Computed values

formula; case; theory; remark; result
[SbF(OH)3]⁻ dissolved in water; disphenoidal, singlet; ωB97M-V/SMD//B3LYP-D4 with no outer waters; -; "Wiberg index for the antimony–fluorine bond 0.33; minimum Sb–OH Wiberg bond order 0.57; maximum antimony–hydroxide bond order (Wiberg) 0.64"
amorphous Ga-Zn mixed oxide with a molar Ga-to-Zn ratio of 2:1; "Ga atom (bonded to 5 O; 3.91 Å from the defect) at an O vacancy holding one H (charge +1; as H on metal; the missing O was bonded to 3 Ga; nearest metals Ga at 1.8 Å, Ga at 2.0 Å, Ga at 2.3 Å, Zn at 3.2 Å and Ga at 3.3 Å)"; HSE06 on r2SCAN geometries; "such values missed their lab check; a learned potential made the glass"; ⁷¹Ga NMR quadrupolar coupling parameter C_Q -18.8 MHz